First-principles data

YCp3 adsorbed on hydroxylated α-Al2O3(0001), with 15.3 bridging OH per nm², coverage 0.73 per nm², intact
functional: r²SCAN+rVV10
deformation energy of the surface: 0.05 eV
adsorbate distortion energy: 0.05 eV
adsorbate-surface interaction energy relative to the deformed fragments: -1.03 eV
non-local van der Waals contribution to the adsorption energy: -0.61 eV

atomic H adsorbed on α-cristobalite SiO2(101) with 2.4 OSiMe3 and 2.4 OH per nm², 0.61/nm² coverage
functional: r²SCAN+rVV10
remark: one of several forms of this termination; at best metastable, as a reacted form is lower in r2SCAN+rVV10
deformation energy of the surface: 0.01 eV
adsorbate-surface interaction energy relative to the deformed fragments: -0.13 eV
non-local van der Waals contribution to the adsorption energy: -0.05 eV
zero-point energy change upon adsorption (ΔZPE): 0.04 eV
highest harmonic ν̃ of the adsorbate: 309 1/cm

XeF$_{2}$ on hydroxylated monoclinic HfO$_{2}$($\bar{1}$11) with 2.3 terminal and 2.3 bridging OH per nm², intact molecule, surface coverage 0.76 nm^-2
functional: r²SCAN+rVV10
remark: at best metastable, as a reacted form is lower in r2SCAN+rVV10
deformation energy of the surface: 0.13 eV
adsorbate distortion energy: 0.07 eV
adsorbate-surface interaction energy relative to the deformed fragments: -1.25 eV
non-local van der Waals contribution to the adsorption energy: -0.28 eV
zero-point energy change upon adsorption (ΔZPE): 0.02 eV
highest harmonic ν̃ of the adsorbate: 546 1/cm

GaCl$_{3}$ on a fluorinated bixbyite In$_{2}$O$_{3}$(111) slab with 10.1 surface F per nm², intact molecule, surface coverage 0.56 nm^-2
functional: r²SCAN+rVV10
remark: one of several forms of this termination; a bond of the surface opens
deformation energy of the surface: 0.97 eV
adsorbate distortion energy: 0.61 eV
adsorbate-surface interaction energy relative to the deformed fragments: -3.75 eV
non-local van der Waals contribution to the adsorption energy: -0.37 eV
zero-point energy change upon adsorption (ΔZPE): 0.04 eV
highest harmonic ν̃ of the adsorbate: 537 1/cm

trimethyl(pyrrolidino)silane adsorbed on bare TiN(100), intact molecule, surface coverage 0.86 nm^-2
functional: r²SCAN+rVV10
deformation energy of the surface: 0.09 eV
adsorbate distortion energy: 0.30 eV
adsorbate-surface interaction energy relative to the deformed fragments: -1.59 eV
non-local van der Waals contribution to the adsorption energy: -0.76 eV

Hf(OiPr)4 adsorbed on hydroxylated anatase TiO2(001), with 4.7 terminal OH per nm², intact molecule, surface coverage 0.39 nm^-2
functional: r²SCAN+rVV10
remark: distant slab atoms move, so it may depend on the cell's size; the real surface's reconstruction is left out
deformation energy of the surface: 4.21 eV
adsorbate distortion energy: 3.48 eV
adsorbate-surface interaction energy relative to the deformed fragments: -10.63 eV
non-local van der Waals contribution to the adsorption energy: -1.41 eV

SiH2(NEt2)2 adsorbed on Ru(0001), with a full layer of H in fcc hollows, intact molecule, surface coverage 0.63 nm^-2
functional: r²SCAN+rVV10
remark: at best metastable, as a reacted form is lower in r2SCAN+rVV10
deformation energy of the surface: 1.76 eV
adsorbate distortion energy: 1.55 eV
adsorbate-surface interaction energy relative to the deformed fragments: -4.31 eV
non-local van der Waals contribution to the adsorption energy: -1.00 eV

AlMeCl2 adsorbed on bare Si(100), with buckled dimers (p(2×2)), intact molecule, surface coverage 0.85 nm^-2
functional: r²SCAN+rVV10
remark: at best metastable, as a reacted form is lower in r2SCAN+rVV10
deformation energy of the surface: 0.57 eV
adsorbate distortion energy: 1.62 eV
adsorbate-surface interaction energy relative to the deformed fragments: -4.36 eV
non-local van der Waals contribution to the adsorption energy: -0.30 eV